DFT results

1. PtF5 (space group C2/c): r2SCAN+rVV10 average partial charge on platinum by Bader partitioning 2.30 e, average partial charge on fluorine by Bader partitioning -0.46 e
2. Ga3Pd2Ca (space group P6/mmm, hexagonal): r²SCAN Ca 3d partial density of states at the Fermi level per eV per Ca atom 0.34, Pd 4d partial density of states at the Fermi level per eV per Pd atom 0.18, Ga 4s partial density of states at the Fermi level per eV per Ga atom 0.061, Ga 4p partial density of states at the Fermi level per eV per Ga atom 0.32
3. C14H9O10S2Yb (space group P-1, triclinic): r2SCAN+rVV10 elastic stiffness constant C45 12.2 GPa, elastic stiffness constant C46 -8.7 GPa, elastic stiffness constant C56 -10.0 GPa
4. Al4SiO8 (space group C2/m, monoclinic): HSE06 theoretical direct band gap 6.68 eV, theoretical band gap with SOC 6.63 eV [measured: Al4SiO8 (mullite, Pbam): band gap 7.7 eV (single crystal, electron energy loss)]
5. Ga3PdLi3O8 (space group R-3m, rhombohedral): r²SCAN ΔE_hull 45 meV atom⁻¹, cohesive energy 4.52 eV atom⁻¹, D_calc 5.35 g cm⁻³
6. K2ZnPd2O6 (space group C2/m): r²SCAN enthalpy of formation -1.1 eV atom⁻¹
7. MoHf2Mg (space group P4/mmm, tetragonal): r²SCAN worst-axis resistivity scaling figure of merit ρ0 × λ 20.0 ×10⁻¹⁶ Ω m²
8. Sc4TiCo5 (space group P4/mmm): r²SCAN μ_0M_s 0.13 T, spin polarization P at the Fermi energy 36 %